First-principles data

formula & space group & method & remark & ΔE$_{mix}$ vs. R$\bar{3}$m Nb$_{2}$IrCo$_{3}$ and R$\bar{3}$m Nb$_{2}$RuCo$_{3}$ [meV/atom] \\
\hline
Nb8RuIr3Co12 & R-3m & DFT (r2SCAN) & doubtful: the cell and its end members may not have kept one structure & 0.913 \\